DFT results

Crystal & System & Method & Remark & Longest Ru-P bond length within the adsorbate [Å] & Longest F-P bond length within the adsorbate [Å] & Ru-H bond length within the adsorbate [Å] \\
\hline
RuH2(PF3)4 adsorbed on Al-terminated RuAl(100) precovered with 14.9 Al per nm² & 1.61 nm² cell & rev-vdW-DF2 & the layer is metastable & 2.26 & 1.58 & 1.65 \\